Calculated properties

According to DFT-HSE06, a C–Cu defect pair ($\mathrm{C_{O}}$–$\mathrm{Cu_{i}}$) in monoclinic hafnium(IV) oxide (remark: C_O–Cu_i(+7) may not be converged; a level of C_O–Cu_i may be missing) has a total magnetisation (charge state +7) of 0 μB.
At the DFT-HSE06 level, a C–Mo defect pair ($\mathrm{C_{O}}$–$\mathrm{Mo_{In}}$) in c-diindium trioxide (remark: a level of C_O–Mo_In may be missing) shows a total magnetisation (charge state +3) of 0 μB and a total magnetisation (charge state +1) of 0 μB.
At the DFT-HSE06 level, an Al–Pt defect pair ($\mathrm{Al_{Si}}$–$\mathrm{Pt_{Si}}$) in diamond cubic elemental silicon (space group Fd$\bar{3}$m) shows a total magnetisation (charge state +1) of 0 μB and a total magnetisation (charge state 0) of 1 μB.
According to DFT-HSE06, a Ga-for-Si substitution ($\mathrm{Ga_{Si}}$) in α-quartz silicon(IV) oxide (space group P3$_2$21) has a total magnetisation (charge state +1) of 2 μB, a total magnetisation (charge state 0) of 1 μB and a total magnetisation (charge state -1) of 0 μB.
At the DFT-HSE06 level, an Al–F defect pair ($\mathrm{Al_{Zn}}$–$\mathrm{F_{O}}$) in indium gallium zinc oxide (space group P2/m) (ordered arrangement of the alloy atoms) shows a total magnetisation (charge state +2) of 0 μB.
At the DFT-HSE06 level, a B–C defect pair ($\mathrm{B_{Si}}$–$\mathrm{C_{N}}$) in sinoite (disilicon dinitride oxide) (remark: B_Si–C_N(+2) has rearranged away from the named sites; the host may rearrange around B_Si–C_N(+2); B_Si–C_N can rearrange into a lower defect) shows a total magnetisation (charge state +2) of 0 μB.
At the DFT-HSE06 level, a Nb–H defect pair ($\mathrm{Nb_{Ti}}$–$\mathrm{H_{i}}$) in anatase (titanium(IV) oxide) shows a total magnetisation (charge state +2) of 0 μB.
At the DFT-HSE06 level, a Mg–Mg defect pair ($\mathrm{Mg_{Zr}}$–$\mathrm{Mg_{Zr}}$) in m-zirconium(IV) oxide (remark: the host may rearrange around Mg_Zr–Mg_Zr(-1)) shows a total magnetisation (charge state -1) of 1 μB.
According to DFT-HSE06, a B–vacancy defect pair ($\mathrm{B_{Al}}$–$\mathrm{V_{Al}}$) in wurtzite aluminium nitride (remark: B_Al–v_Al can rearrange into a lower defect; another spin is within 0.1 eV) has a total magnetisation (charge state +1) of 0 μB and a total magnetisation (charge state 0) of 3 μB.
At the DFT-HSE06 level, a Si–vacancy defect pair ($\mathrm{Si_{Ge}}$–$\mathrm{V_{Ge}}$) in argutite (germanium(IV) oxide) (remark: Si_Ge–v_Ge can rearrange into a lower defect) shows a total magnetisation (charge state -2) of 2 μB and a total magnetisation (charge state -3) of 1 μB.
According to DFT-HSE06, C on Si's site next to a vacancy of Ge in zinc-blende SiGe (space group F-43m) (an ordered alloy) (remark: C_Si–v_Ge(-2) can rearrange into a lower defect) has a total magnetisation (charge state -2) of 0 μB.
At the DFT-HSE06 level, a F–vacancy defect pair ($\mathrm{F_{O}}$–$\mathrm{V_{O}}$) in alpha-beryllium monoxide shows a total magnetisation (charge state +3) of 0 μB, a total magnetisation (charge state +1) of 0 μB, a total magnetisation (charge state 0) of 1 μB and a total magnetisation (charge state -1) of 0 μB.
At the DFT-HSE06 level, a Be–Zn defect pair ($\mathrm{Be_{Ga}}$–$\mathrm{Zn_{Ga}}$) in monoclinic gallium sesquioxide (remark: the host may rearrange around Be_Ga–Zn_Ga(+2)) shows a total magnetisation (charge state +2) of 2 μB.
According to DFT-HSE06, an oxygen divacancy ($\mathrm{V_{O}}$–$\mathrm{V_{O}}$) in alpha-aluminum(III) oxide (space group R$\bar{3}$c) has a total magnetisation (charge state +4) of 0 μB, a total magnetisation (charge state +2) of 0 μB, a total magnetisation (charge state +1) of 1 μB, a total magnetisation (charge state 0) of 0 μB, a total magnetisation (charge state -1) of 1 μB and a total magnetisation (charge state -2) of 0 μB.
At the DFT-HSE06 level, O on C's site next to Sn on C's site in C (space group Fd-3m) shows a total magnetisation (charge state +2) of 0 μB, a total magnetisation (charge state +1) of 1 μB, a total magnetisation (charge state 0) of 0 μB, a total magnetisation (charge state -1) of 1 μB and a total magnetisation (charge state -2) of 0 μB.
According to DFT-HSE06, Al on B's site next to a vacancy of B in h-BN (space group P63/mmc) (remark: Al_B–v_B(-2) has rearranged away from the named sites) has a total magnetisation (charge state -2) of 1 μB.
At the DFT-HSE06 level, an oxygen–zirconium divacancy ($\mathrm{V_{O}}$–$\mathrm{V_{Zr}}$) in ordered Hf$_{0.5}$Zr$_{0.5}$O$_2$ (space group Pc) (ordered arrangement of the alloy atoms) (remark: v_O–v_Zr(-6) may not be converged) shows a total magnetisation (charge state -6) of 0 μB.
According to DFT-HSE06, a Ge–vacancy defect pair ($\mathrm{Ge_{Y}}$–$\mathrm{V_{Y}}$) in cubic yttrium sesquioxide (space group Ia$\bar{3}$) (remark: Ge_Y–v_Y(+2) can rearrange into a lower defect; the host may rearrange around Ge_Y–v_Y(+2); a lower state of Ge_Y–v_Y(+2) may be missing) has a total magnetisation (charge state +2) of 2 μB.
According to DFT-HSE06, a Ge–Ge defect pair ($\mathrm{Ge_{Si}}$–$\mathrm{Ge_{Si}}$) in β-trisilicon tetranitride (remark: Ge_Si–Ge_Si(-4) has rearranged away from the named sites; Ge_Si–Ge_Si(-4) may not be converged; some electrons of Ge_Si–Ge_Si(-4) may be the host's own) has a total magnetisation (charge state -4) of 0 μB.
According to DFT-HSE06, a Ca–Ca defect pair ($\mathrm{Ca_{Ga}}$–$\mathrm{Ca_{Ga}}$) in alpha-gallium mononitride (remark: the host may rearrange around Ca_Ga–Ca_Ga(+1)) has a total magnetisation (charge state +1) of 1 μB.
At the DFT-HSE06 level, Zn on Sn's site next to interstitial H in rutile SnO2 (space group P42/mnm) (remark: the host may rearrange around Zn_Sn–H_i(+1)) shows a total magnetisation (charge state +1) of 0 μB.
At the DFT-HSE06 level, Al on Si's site next to Al on Si's site in 4H-SiC (space group P63mc) shows a total magnetisation (charge state -1) of 1 μB and a total magnetisation (charge state -2) of 0 μB.
At the DFT-HSE06 level, Cl on Se's site next to Cl on Se's site in zinc-blende ZnSe (space group F-43m) shows a total magnetisation (charge state +2) of 0 μB.
According to DFT-HSE06, an oxygen–silicon divacancy ($\mathrm{V_{O}}$–$\mathrm{V_{Si}}$) in hafnium(IV) silicate (space group I4$_1$/amd) (remark: the host may rearrange around v_O–v_Si(+1); v_O–v_Si can rearrange into a lower defect) has a total magnetisation (charge state +1) of 1 μB.